Simulation summary

crystal & case & method & remark & shortest Ru–Al bond length [angstrom] & longest Ru-Al bond distance [angstrom] & minimum bond distance r$_{min}$(Ru–Ru) [angstrom] & maximum Ru–Ru bond length [angstrom] & interatomic distance of the Ru-Pt bond (substrate to adsorbate) [angstrom] \\
\hline
bare RuAl(110) & surface Ru atom (bonded to 6 Al and 4 Ru, and to Pt of the adsorbate; level with the adsorbate-free surface's top heavy atom) beside intact adsorbed Pt(MeCp)Me3, coverage 1.00 per nm² & r2SCAN+rVV10 & partly dissociated, with a bond stretched by over 18%; at best metastable, as a reacted form is lower & 2.54 & 2.65 & 2.92 & 3.07 & 2.57 \\